Calculated properties

Calculations on the second transition state in the aqueous cleavage of the Si-O bond of Si(OH)3-OB(OH)2 (a cluster model of borosilicate glass) by HF (3 further explicit waters, etchant at 1 mol/L, associative path; at this point: H transfer) with ωB97M-V/SMD//B3LYP-D4 yield a Wiberg bond index (WBI) for the Si-O bond to the departing group of 0.42, a q_IAO(central Si) of 1.93 e and a leaving-oxygen IAO charge of -0.78 e. Calculations on the fourth transition state in the aqueous cleavage of the Si-O bond of SiF3-OSO2OH (a cluster model of SiO2 in sulfuric acid) by acid hydrolysis with H3O⁺ (3 further explicit waters, etchant at 1 mol/L, associative path; at this point: Si-O breaks) with ωB97M-V/SMD//B3LYP-D4 yield a Wiberg bond index (WBI) for the Si-O bond to the departing group of 0.26, a q_IAO(central Si) of 2.07 e and a leaving-oxygen IAO charge of -0.94 e.